At the LDA on PBEsol geometries level, antisite mixing between the sublattices of orthorhombic dicobalt silicide (Pnma) (LRO parameter η = 0.74 (η = 1 perfectly ordered, η = 0 random), spins initialized parallel) (remark: any ferromagnetism of this host is weak, and may not be real) shows a DOS at EF of 0.92 states/(eV atom) and a per-atom energy increase over the pristine crystal of 0.149 eV/atom. According to PBE0-D3(BJ)/SMD//B3LYP-D4, Si-N bond scission by aqueous H3PO4 in SiF3-N(SiH3)2 (a model cluster for Si3N4) (etchant 1 mol dm⁻³, 1 additional explicit solvent water, associative mechanism) (remark: this method missed its lab check; ωB97M-V's Si-N barriers are far below those from measured etch rates) has a Δ‡G at 25 °C (greatest increase from the reactants or any preceding local minimum) of 38.7 kJ mol⁻¹ and a base-10 logarithm of the per-bond Eyring rate in s⁻¹ at 25 °C and an etchant concentration of 1 mol L⁻¹ of 6.0. According to DD-PBE0 on HSE06 geometries, a N substitutional on O next to an O monovacancy in cubic yttrium(III) oxide (charge +2, spin 1/2, about C1 symmetry, nucleus: Y with 4 O at 2.16 to 2.24 Å and 1 N at 2.21 Å, 2.21 Å from the atom with the most spin) has a spin-up minus spin-down electron count in the atom's Voronoi cell of 0.026 electrons. At the r²SCAN molecular dynamics level, one impact of a neutral 35 eV Ar atom on rearranged form of amorphous Si3N4 with NH2 and NH (incident along the normal, aimed at a point 0.1 Å from the highest Si atom, on a line that passes 0.60 Å from H 0.7 Å above the top and 0.66 Å from N at the top, slab at 0 K) (remark: one trajectory, not a mean; a learned potential made the glass) shows a maximum depth d_max of Ar below the topmost host atom (negative above it) of 0.59 angstrom, a projectile–H distance of closest approach of 1.54 angstrom, a projectile–N distance of closest approach of 1.68 angstrom and a projectile–Si distance of closest approach of 1.94 angstrom. At the r²SCAN molecular dynamics level, the recoil ejection of O from the surface of initially adsorbate-free Al(110) slab with O added at an areal density of 8.9 nm⁻² (PKA: outermost O with 2 O–Al bonds to the surface, E_PKA = 11.0 eV, direction: outward normal, cell: 0.90 nm², temperature: 0 K, one trajectory) shows a normal kinetic energy of the O atom at 4.78 fs of 9.56 eV, a normal kinetic energy of the O atom at 10.17 fs of 6.58 eV, a normal kinetic energy of the O atom at 15.67 fs of 4.30 eV, a normal kinetic energy of the O atom at 23.82 fs of 2.80 eV, a normal kinetic energy of the O atom at 33.53 fs of 1.90 eV and a normal kinetic energy of the O atom at 45 fs of 1.21 eV. At the r²SCAN molecular dynamics level, a recoil event initiated on the phosphorus sublattice of cubic indium(III) phosphide (F-43m) (4-fold coordinated by In, 144 atoms in the cell, 0 K, knock-on direction ≈3° from [110] and 33° from an outward bond vector, P atom 4.2 Å ahead and 0.2 Å off that line) shows a maximum PKA displacement at a recoil energy of 6.91 eV of 2.21 angstrom, a maximum PKA displacement at a recoil energy of 8.29 eV of 2.46 angstrom, a maximum PKA displacement at a recoil energy of 9.95 eV of 2.71 angstrom, a maximum PKA displacement at a recoil energy of 11.9 eV of 3.26 angstrom, a maximum PKA displacement at a recoil energy of 14.3 eV of 4.50 angstrom and a maximum PKA displacement at a recoil energy of 17.2 eV of 6.88 angstrom. At the PBEsol on HSE06 geometries level, a B substitutional on Ga next to a Mn substitutional on Ga in gallium(III) nitride (charge -1, spin 5/2, about C1 symmetry, nucleus: Ga with 4 N at 1.91 to 1.96 Å, 3.17 Å from the atom with the most spin, mean of 2 alike) (remark: the isotropic part lacks core polarization) shows a gallium-69 contact hyperfine constant of 11.5 MHz and an anisotropic part (A∥ − a_iso)/2 of the ⁶⁹Ga hyperfine interaction of 0.67 MHz. At the rev-vdW-DF2 level, Al(CH3CH(CH2)CH3)2(dmap) adsorbed on Al/Cu-terminated θ-CuAl2(101) (dmap: 1-dimethylamino-2-propoxide) shows a longest carbon-nitrogen bond length in the adsorbate of 1.49 angstrom. According to PBEsol (partly with r²SCAN force constants) + T-matrix, an Ir substitutional on Al in aluminum nitride (net charge +2 e) (remark: not checked against measurements; the defect's scattering is probably a little low; a charged defect's resonance can depend on the cell's size; from a small supercell, whose images affect the defect strongly) has a lowest resonance frequency in phonon scattering from the phase shifts, including broad resonances of 2.2 THz. At the rev-vdW-DF2 level, H transfer from adsorbed CH3OH to the surface, leaving adsorbed CH3O, on Ir(111) already bearing 1.9 MeCp ligands per square nanometer (periodic surface cell of 1.61 square nanometres) (remark: this method missed its lab check on clean surfaces' barriers) shows an intrinsic activation energy of the surface step, from the adsorbed reactant of 0.61 eV and a reverse reaction barrier with respect to separately adsorbed products of 0.55 eV. At the r²SCAN+rVV10 level, one Ga atom adsorbed on Si(111) with each topmost Si atom capped by a single F (remark: may depend on the cell and k-mesh; an idealized termination) shows a minimum adatom–F distance at the TS of the lowest-barrier hop of 2.24 angstrom, a Δz from the clean surface's topmost atom, at the saddle point of the hop with the lowest activation energy of 1.36 angstrom and an adatom local spin magnetic moment, magnitude, by Hirshfeld analysis at the saddle of the minimum-barrier hop of 0.00 μ_B. At the r²SCAN+rVV10 level, a free-standing (001) film of 6 cation layers cut from monoclinic (P21/c) ZrO2 (2×1 cell, bare, doped with 1 La for Zr and 1 interstitial H per 54 Å² cell, dopants in the outermost cation layer) (remark: not checked against measurements) shows an ECN_av(La) of 5.7, a mean La bond distance of 2.446 angstrom, a mean QTAIM charge of La of 2.22 e, a shortest La–H distance of 2.97 angstrom and a mean per-bond change in bond vector at large distances from the dopants of 0.05 angstrom. At the RPBE//r²SCAN+rVV10 level, the ligand transfer F* + AlCl(CH3)2 → CH3* + AlFCl(CH3), which hands CH3 to a top Mg atom (originally bonded to 5 F) on (110) MgF2 surface (in-plane supercell area: 1.58 nm2) (remark: not checked against measurements; the product has a lower form) shows a reaction energy ΔE = E(separated products) − E(separated reactants) of 2.07 eV and a desorption energy of the product molecule of 1.48 eV. At the r²SCAN+rVV10//rev-vdW-DF2 level, the reaction N2O* → N2* + O* on Ru(0001) precovered with 3.1 Me-amd per nm² (1.59 nm² cell, Me-amd: N,N'-dimethylacetamidinate) (remark: the same calculation in rev-vdW-DF2 missed its lab check on clean surfaces' barriers; the saddle has no imaginary mode on a rigid slab; the saddle is mainly another motion than the bond's breaking) shows an intrinsic activation energy of the surface step, from the adsorbed reactant of 0.25 eV, a reverse reaction barrier with respect to separately adsorbed products of 3.23 eV and a TS energy vs. gas-phase reactant of -1.24 eV. According to rev-vdW-DF2 on r²SCAN+rVV10 geometries, the reaction C=C + HCl → C(Cl)-CH of one molecule with one C=C bond in hydrogen-containing amorphous carbon (36 at.% H, cell formula C96H54) (at one 1.32 Å bond picked as typical, with the attacked C bonded to 3 C, and the double bond's other C to 1 H and 2 C at angles of 117° and 122° to the bond) (remark: the same calculation in r2SCAN+rVV10 missed its lab check on reaction energies; the glass is a bond-switching model) has a reaction energy relative to the gas-phase molecule and the pristine glass (negative = exothermic) of 0.64 eV. At the rev-vdW-DF2 level, the reaction Hf(MeCp)(NH)* → Hf(MeCp)N* + H* on Hf/N-terminated HfN(100) (remark: this method puts whole depositions too far uphill) shows a ΔE of reaction with adsorbates at infinite separation of 0.56 eV. According to r²SCAN ΔSCF, an O atom (neighbours In at 2.04 Å (which has 5 O), In at 2.12 Å (5 O), In at 2.27 Å (6 O), Zn at 2.35 Å (5 O); 2.58 Å from the defect) at an O vacancy (charge +2; the missing O was bonded to 3 In and 1 Zn; nearest metals Zn at 2.1 Å, In at 2.4 Å, In at 2.5 Å, In at 2.6 Å and In at 3.1 Å) in indium zinc oxide (amorphous, 5 In per 1 Zn) (remark: not checked against measurements; a learned potential made the glass; without the cell's charged background, about 0.2 eV higher per unit of positive charge) has an O 1s BE shift vs. mean O BE of the defect-free film of 0.08 eV. At the rev-vdW-DF2 level, the bond-breaking step MoO2Cl2* → MoOCl2* + oxygen adatom on molybdenum (110) with a preadsorbed CH3 density of 3.6 nm⁻² (periodic surface cell of 1.12 square nanometres) (remark: this method missed its lab check on clean surfaces' barriers) shows an intrinsic activation energy of the surface step, from the adsorbed reactant of 0.14 eV. At the r²SCAN+rVV10 level, Hf0.5Zr0.5O2 (polar orthorhombic, No. 29) doped with Ta on 12.5% of cation sites and N on 6.25% of anion sites (zero external stress, single Hf14Zr14Ta4O60N4 SQS cell, lowest-lying free (unconstrained) switching path found, 32-f.u. cell) shows a volume per cation site (TS) of 33.00 Å^3 and a theoretical energy band gap (at the transition state) of 3.4 eV. At the HSE06 at r²SCAN's lattice level, a Mg substitutional on Hf next to a S substitutional on O in baddeleyite-type hafnium dioxide (charge +4, at a 3-fold site of O, C1 symmetry, local vibrational mode: the 2nd highest of 2) (remark: its lab check passed, but had no case like this) shows a harmonic vibrational frequency of 1034 1/cm. According to optB88-vdW//rev-vdW-DF2, the elementary step MoF5* → MoF4* + F* on the Si termination of Mo3Si(110) at 7.4 nm⁻² Cl precoverage (periodic surface cell of 1.35 square nanometres) (remark: the same calculation in rev-vdW-DF2 missed its lab check on clean surfaces' barriers; the layer rearranges into a higher form than its reference, and a lower one may exist; it may split as it lands; the saddle has no imaginary mode on a rigid slab) has an intrinsic activation energy of the surface step, from the adsorbed reactant of 0.57 eV. At the PBEsol ΔSCF on r²SCAN+rVV10 geometries level, an O atom (in Cl2HHfO; bonded to H and Hf, and to Ga of the surface; donating an H bond to O) of the adsorbed product of the step O-HfCl3* + H2O → O-HfCl2(OH)* + HCl (earlier: HfCl4 binds at O-H and loses Cl as HCl) on am-InGaZnO4 with a surface OH concentration of 6.9 per nm² (coverage = 0.86/nm2) (remark: its lab check passed, but had no case like this; one small patch, and a learned potential made the glass; the surface is metastable, as it has a lower form; the product may have lower forms) shows a binding energy Eb of the oxygen 1s level with respect to the vacuum level of the surface without adsorbates (calibrated to one measured line) of 535.87 eV and an O 1s binding energy shift relative to the substrate peak of 1.22 eV. According to ωB97M-V/SMD//B3LYP-D4, Si-N bond scission by aqueous H3PO4 in Si(NH2)3-NH2 (a model cluster for Si3N4) (associative attack at 1 molar etchant, with 4 more water molecules included explicitly) (remark: this method missed its lab check; in ωB97M-V/SMD it lies below a neighboring minimum, so is no barrier from that side) has a G_rel of the 3rd TS (H transfer, T = 25 °C, zero at separated reactants) of -70.5 kJ mol⁻¹. According to PBEsol, an interstitial Al atom in tetragonal hafnium orthosilicate (I4_1/amd) (at the lowest point of the migration energy curve) (remark: a rival form or path lies close; not checked against measurements) has a relaxation volume (charge state +1, electron reservoir at the VBM) of 11.8 Å^3 and a relaxation volume (charge state +1, electron reservoir at the CBM) of 15.5 Å^3.